First-principles data

PBEsol on rescaled r²SCAN geometries run on lead selenide (PbSe) [Fm3̄m], cleavage on the (111) plane, interlayer spacing 1.78 Å at the cut, Se termination on one face and Pb on the other (remark: not checked against measurements; may be of another magnetic state; may depend on the slab's thickness) finished: relaxed work of separation (both faces together, in the 1×1 cell) = 1.841 J/m², rigid work of separation (both faces together, unrelaxed) = 2.46 J/m²